DFT results

an O vacancy in amorphous InGaZnO4 of low density (4.75 g/cm³) (168-atom sample no. 7, Fermi level at the conduction band minimum, against ½O2) was studied in r2SCAN (remark: a learned potential made the glass; not checked against measurements), where its E_f at the most stable site (q = +2) equals 2.50 eV and its E_f at the most stable site (q = 0) equals 2.48 eV.
A Ta_Al center in Al7GaN8 [Cm, #8] (atomically ordered alloy, substitution at the 4b Wyckoff site, 4 neighbouring N atoms, average site–N distance 1.89 Å) was studied in G0W0@r2SCAN + r2SCAN relaxation energies (remark: spin-orbit coupling matters here, and is left out; less sure for a partly filled d or f shell; the host's gap may be too narrow; not converged with the cell's size; not checked against measurements), where its (+2/+1) charge transition level above the VBM equals 3.60 eV.
Within PBEsol on HSE06 geometries, the model's only O atom bonded to two Si and one Ga in the amorphous SiO2 in a stack of amorphous-SiO2/β-Ga2O3(010) stack (remark: atoms' shifts narrowly missed their lab check; one small model of the interface; includes this model's interface dipole) is found to have an initial-state O 1s binding-energy shift (relative to the mean line inside the β-Ga2O3) of 1.31 eV.
Si-terminated CoSi2(111) with an adlayer of H atoms (simulation cell of 1.12 nm² in the surface plane) was studied in RPBE//rev-vdW-DF2 (remark: not checked against measurements), where its mean formation energy per adsorbate at 21.5 per nm², against H2(g) equals 0.01 eV and its mean formation energy per adsorbate at 23.3 per nm², against H2(g) equals 0.07 eV.